Computed values

## MoCr8 in I4/mmm, No. 139
PET-OMat-S (machine-learned potential) results
mean atomic volume: 12 A^3/atom

## CdHgZn2S4 in I-4
Stillinger-Weber (force field) results
mean atomic volume: 22 A^3/atom